Calculated properties

formula & symmetry & system & theory & remark & result \\
\hline
a-In–Ga–Zn–O with cation ratio In:Ga:Zn = 3:1:1 & - & H atom (neighbours In at 1.82 Å (which has 4 O), In at 1.93 Å (5 O); nearest O at 2.64 and 2.68 Å) at an O vacancy with one H 3.9 Å away (charge +1; as H on metal; the missing O was bonded to 1 In and 3 Zn; the metals nearest to the vacant site are Zn at 2.0 Å, Zn at 2.1 Å, Zn at 2.4 Å, In at 2.5 Å and In at 3.0 Å) & LAK on r²SCAN geometries & such values missed their lab check, which had only other elements; a learned potential made the glass & ²H quadrupole coupling constant C_Q 0.065 MHz; asymmetry parameter η of the electric field gradient tensor 0.24 \\
O vacancy near the interface of SiO2 on Si3N4 (model 2) & - & 2.2 Å into the amorphous SiO2 from interface 1, at a site bonded to 2 Si, Fermi level at the VBM of amorphous Si3N4, against O2 molecules & HISS & one site in one model; not checked against measurements & E$_{form}$(q = +2) 5.01 eV; E$_{form}$(q = +1) 5.91 eV; E$_{form}$(q = 0) 6.43 eV; E$_{form}$(q = -1) 11.16 eV \\
the reaction Ir(cyclo[CCH2CH2CHCHCH2CH2CH])(MeCp)* → Ir(MeCp)* + cyclo[CCH2CH2CHCHCH2CH2CH]* on Ir(111) precovered with 3.7 N per nm² & - & 1.61 nm² cell & RPBE//rev-vdW-DF2 & DFT didn't follow the whole path; the clean surface's cell may differ in width; the clean surface's value is doubtful & transition-state destabilization relative to the clean surface, both energies referenced to the gas (positive = less stable) 1.09 eV \\
gas-phase abstraction reaction of Cl atoms with SiCl(CH$_{3}$)$_{3}$ to give SiCl(CH$_{2}$)(CH$_{3}$)$_{2}$ and HCl & - & - & CCSD(T)//ωB97X-D3(BJ) & the same calculation in ωB97M-V missed its lab check on activation energies & H(TS) − H(separated reactants) at 298 K on the doublet (S = 1/2) surface -2.8 kJ mol⁻¹ \\
an O vacancy near the interface of orthorhombic Hf0.5Zr0.5O2(100) on amorphous SiO2 & - & 5.9 Å into the orthorhombic Hf0.5Zr0.5O2 from interface 1 & TASK & one site in one model; shallow levels aren't counted & stable charge state (E$_{F}$ at VBM of orthorhombic Hf$_{0.5}$Zr$_{0.5}$O$_{2}$) 2 e; preferred charge state with E$_{F}$ at the bottom of the conduction band of orthorhombic Hf$_{0.5}$Zr$_{0.5}$O$_{2}$ -2 e \\
cubic O$_{3}$Sc$_{2}$ & - & gold-on-scandium substitution (AuSc), on the 24d site with 6 O neighbours at a mean 2.12 Å & HSE06 & spin-orbit coupling matters here, and is left out; less sure for a partly filled d or f shell; a charge may not be stable; the host's gap may be too narrow & donor level (+/0) above E$_{v}$ 1.24 eV; donor level (+/0) below E$_{c}$ 4.47 eV; acceptor level (0/-) above E$_{v}$ 3.14 eV; acceptor level (0/-) below E$_{c}$ 2.57 eV; double acceptor level (-/2-) above E$_{v}$ 3.19 eV; double acceptor level (-/2-) below E$_{c}$ 2.52 eV \\
single Ti atom adsorbed on Co(0001) at a biaxial strain of −1.5% & - & - & transition-state theory on r²SCAN+rVV10 with RPBE's prefactor & not checked against measurements; only a scale, as the barrier is under 3 kT & single-path hopping rate in the most favorable direction at 250 °C 3.1e+11 s⁻¹; single-path hopping rate in the most favorable direction at 400 °C 5e+11 s⁻¹ \\
gaseous HfF(OH)3 & - & name: fluorotrihydroxohafnium & binary-encounter-Bethe (BEB) theory on G0W0 levels//ωB97X-D3(BJ) & not checked against measurements & total ionisation cross section σ$_{ion}$ for 12 eV electrons 0.0179 Å²; total ionisation cross section σ$_{ion}$ for 15 eV electrons 1.00 Å²; total ionisation cross section σ$_{ion}$ for 20 eV electrons 3.25 Å²; total ionisation cross section σ$_{ion}$ for 30 eV electrons 6.61 Å²; total ionisation cross section σ$_{ion}$ for 50 eV electrons 9.92 Å²; total ionisation cross section σ$_{ion}$ for 70 eV electrons 11.1 Å² \\
rhodium at the Σ3 (110) twist boundary in body-centered cubic molybdenum & - & substituting on the most compressed Mo site, one solute atom per 0.84 nm² & r2SCAN & this method missed its lab check & energy change on moving the solute from a substitutional site in bulk Mo to the segregation site -0.02 eV \\
nitrogen on the oxygen site near the interface of a-HfO$_{2}$ on a-InGa$_{3}$Zn$_{2}$O$_{8}$ & - & 2.3 Å into the amorphous InGa3Zn2O8 from interface 1, at a site bonded to 2 Ga + 1 In & HISS & one site in one model; includes a wider rearrangement of the stack; not converged with the cell's size; the same calculation in HSE06 missed its lab check & U_eff = E(q+1) + E(q−1) − 2E(q) at q = +2 -0.24 eV; U_eff = E(q+1) + E(q−1) − 2E(q) at q = +1 0.00 eV; U_eff = E(q+1) + E(q−1) − 2E(q) at q = 0 0.82 eV \\
surface step CHCHCCH* → CHCCH* + CH* on molybdenum/silicon-terminated tetragonal MoSi$_{2}$(110) & - & - & r²SCAN+rVV10//rev-vdW-DF2 & the same calculation in rev-vdW-DF2 missed its lab check & activation barrier relative to the adsorbed reactant 1.56 eV \\
AlSb:Sn (F-43m, N_Sn = 2.7×10²⁰ cm⁻³, 1.56% of Al sites) & - & periodic array of neutral dopants, at the undoped r2SCAN+rVV10 lattice, no spin-orbit coupling & LAK on r²SCAN geometries & not checked against measurements & total magnetization per dopant atom 0.74 Bohr magnetons; on-site magnetic moment of tin 0.08 Bohr magnetons; local magnetic moment on the neighbors of Sn 0.26 Bohr magnetons \\
amorphous InGaO_x (In/Ga = 2/1) & - & hydroxyl's H at an O vacancy holding two H (charge +2) & LAK on r²SCAN geometries & such values missed their lab check, which had only other elements; a learned potential made the glass; some sites include a lasting rearrangement of the glass & ²H C_Q magnitude (mean of 8 sites) 0.211 MHz; smallest absolute ²H quadrupole coupling constant C_Q among 8 sites 0.138 MHz; max. absolute ²H QCC (C_Q, 8 sites) 0.303 MHz; ²H NQCC (C_Q) magnitude scatter (1σ, N = 8 sites) 0.064 MHz \\
Cu & Fm-3m & ordered alloy with Ir on 1 of 16 Cu sites, neutral Cu15Ir cell of symmetry Im-3m, in tension along [110], other stresses relaxed & r2SCAN & - & length of the most stretched Cu–Cu bond at 8.1% tensile strain 2.788 angstrom; length of the most stretched Cu–Cu bond at 8.8% tensile strain 2.809 angstrom; length of the most stretched Cu–Cu bond at 10% tensile strain 2.850 angstrom \\
Ge$_{4}$S$_{3}$Se & #2 & tantalum interstitial (Ta$_{i}$), an ordered alloy & DD-RSH-CAM & this charge state isn't settled & r$_{min}$(Ta–S), charge state q = +5 2.36 angstrom; r$_{min}$(Ta–S), charge state q = +4 2.38 angstrom; r$_{min}$(Ta–S), charge state q = +3 2.47 angstrom; r$_{min}$(Ta–S), charge state q = +2 2.44 angstrom; r$_{min}$(Ta–S), charge state q = 0 2.46 angstrom; r$_{min}$(Ta–S), charge state q = -1 2.50 angstrom \\
reaction Ru(cod)(CO)3* → Ru(cod)(CO)2* + CO* on Ru(0001) precovered with 10.1 H per nm² & - & 1.59 nm² cell, cod: 1,5-cyclooctadiene & rev-vdW-DF2 & the search may have missed a lower arrangement of the layer & transition-state Ru–O bond length for the bond being broken 2.94 angstrom; magnitude of the imaginary frequency at the transition state in the rigid-slab approximation 32 cm^-1; q$_{ads}$(TS), net Bader charge -1.02 e; ZPVE correction to the forward barrier height -0.01 eV \\
reactant complex of the gas-phase abstraction MoHCp(CO)3 + Cl → MoCp(CO)3 + HCl & - & doublet & PBE0-D3(BJ)//ωB97X-D3(BJ) & not checked against measurements & relative enthalpy ΔH at 298 K (isolated reactants taken as zero) -102.3 kJ mol⁻¹ \\
single gold adatom supported on monolayer PtS$_{2}$ in the 1T phase & - & - & r²SCAN+rVV10 & may depend on the cell and k-mesh & nearest-neighbor S distance at the lowest-energy site 2.56 angstrom; adsorption height at the most stable site, measured from the clean surface's topmost atom 1.68 angstrom; atoms-in-molecules (AIM) charge at the lowest-energy site 0.15 e; absolute Hirshfeld spin moment of the adatom at its most stable site 0.15 Bohr magnetons \\
a-In–Ga–Zn–O with cation ratio In:Ga:Zn = 3:2:1 & - & Zn atom (bonded to 4 O; 3.03 Å from the defect) at an O vacancy holding one H (charge -1; as H on metal; the missing O was bonded to 2 In, 1 Ga and 1 Zn; nearest metals Ga at 1.6 Å, In at 2.1 Å, In at 2.2 Å, Zn at 2.9 Å and Zn at 3.0 Å) & r2SCAN & such values missed their lab check; a learned potential made the glass; it may ionize in a larger cell; metals trap two of the electrons, and in HSE06 such forms are almost never as stable as charge +1 & ⁶⁷Zn NQCC (C_Q) 29.9 MHz; asymmetry parameter η of the electric field gradient tensor 0.58 \\
P-doped InGaZnO$_{4}$ (R3m, 11.1% of Ga sites substituted, 1.4×10²¹ cm⁻³) & - & crystal with Ga and Zn in separate layers, periodic array of neutral dopants, at the undoped r2SCAN lattice, site symmetry m, no spin-orbit coupling & TASK on r²SCAN geometries & the same calculation in HSE06 missed its lab check; another form is close in energy, and other methods may prefer it & calculated doping-induced band gap change between the host-like band edges -0.150 eV \\
aqueous-phase oxidation of Ga(OH)$_{2}$(H$_{2}$O)-AsH$_{2}$ (a model cluster for GaAs) with H$_{2}$O$_{2}$ at the Ga-As bond & - & 6 further explicit waters, etchant at 1 mol/L, multistep oxidation & ωB97M-V/C-PCM//B3LYP-D4 & this method missed its lab check; the change with temperature is unreliable; probably too high, as this functional overestimates saddles with a long O-O bond; the metal has fewer neighbors than in many solids, so may react far more easily than its film; the metal may hold too few waters; ωB97M-V's barriers on metals are below measured ones & per-bond log10 TST rate (rate in s⁻¹) for 1 M etchant at T = 80 °C -4.4 \\
gaseous In(EtCp)Me & - & name: (ethylcyclopentadienyl)(methyl)indium & G0W0@ωB97X-D3(BJ)//ωB97X-D3(BJ) & not checked against measurements & binding energy of occupied level 1 counted down from the HOMO, degenerate levels counted once 6.5 eV; binding energy of occupied level 2 counted down from the HOMO, degenerate levels counted once 8.1 eV; binding energy of occupied level 3 counted down from the HOMO, degenerate levels counted once 8.3 eV; binding energy of occupied level 4 counted down from the HOMO, degenerate levels counted once 8.7 eV; binding energy of occupied level 5 counted down from the HOMO, degenerate levels counted once 10.0 eV; binding energy of occupied level 6 counted down from the HOMO, degenerate levels counted once 10.8 eV \\
fluorinated monoclinic HfO$_{2}$(-111) surface (18.3 F/nm²) & - & Xe atom (bonded to 2 F) of intact adsorbed XeF2, coverage 0.76 per nm² & r²SCAN ΔSCF on r²SCAN+rVV10 geometries & not checked against measurements; the surface is metastable, as it has a lower form; a bond of the surface opens; less sure, as electrons probably drifted into a level that the hole pulls down & shift in Xe 3d5/2 core ionisation energy relative to xenon attached to 2 F in XeF$_{2}$ gas 0.11 eV; final-state contribution to the Xe 3d5/2 core-level shift relative to Xe bonded to 2 F in gas-phase XeF$_{2}$ -1.55 eV \\
amorphous In-Zn oxide (In:Zn = 2:1) & - & Zn atom (bonded to 5 O; to 4 O without the defect; 3.13 Å from the defect) at interstitial H (charge -1; as a hydroxyl; nearest metals Zn at 2.4 Å, Zn at 2.6 Å, In at 2.7 Å, In at 2.8 Å and In at 2.8 Å) & r2SCAN & such values missed their lab check; a learned potential made the glass; it may ionize in a larger cell; metals trap two of the electrons, and in HSE06 such forms are almost never as stable as charge +1; the sign means little, as η is near 1 & ⁶⁷Zn NQCC (C_Q) -29.7 MHz; asymmetry parameter η of the electric field gradient tensor 0.98 \\